Simulation summary

Q: What does r2SCAN+rVV10 give for the etch step (*Si)2(*SiF)SiF + Cl(g) → (*Si)2SiClF + *SiF• (Cl• breaking the Si-Si dimer bond) on Si(100)(2×1)-F, one F atop each dimer atom (1.18 nm² supercell)?
A: The bond length of the newly formed Si–Cl bond in the product state is 2.06 angstrom.

Task: estimate the r2SCAN+rVV10 result for the etch step (*Ge)2SiCl2 + Cl2(g) → (*Ge)SiCl3 + *GeCl (Cl2 breaking the Si-Ge back bond; once the site has reacted with 1 Cl2) on dimerized Si0.5Ge0.5(100)-(2×1) with all dimer atoms singly capped by chlorine (Si site with initial bond lengths Si-Cl 2.03, 2.09 Å and Si-Ge 2.37, 2.43 Å, breaking the 2.43 Å bond, 1.22 nm² cell) (remark: includes the strain of a crowded layer; one random arrangement of the alloy).
Answer: d(Si–Cl) of the new bond in the product 2.07 angstrom and d(Ge–Cl) of the new bond in the product 2.26 angstrom